When an O atom (bonded to 1 In, 2 Ga and 1 Zn; 3.92 Å from the defect) at interstitial H (charge -1; as a hydroxyl; nearest metals Ga at 2.4 Å, In at 2.6 Å, In at 2.6 Å, Zn at 3.0 Å and Ga at 3.2 Å) in a-InGaZnO4 (cooling rate 270 K/ps) is calculated with r2SCAN (remark: not checked against measurements; a learned potential made the glass; it may ionize in a larger cell; metals trap two of the electrons, and in HSE06 such forms are almost never as stable as charge +1; includes a lasting rearrangement of the glass; without the cell's charged background, about 0.2 eV higher per unit of positive charge; with the core hole its sign may differ), the ΔE_B(O 1s, initial state) with respect to the pristine-film O average is 0.51 eV and the initial-state O 1s core-level binding energy shift relative to the same atom in the defect-free structure is 0.21 eV.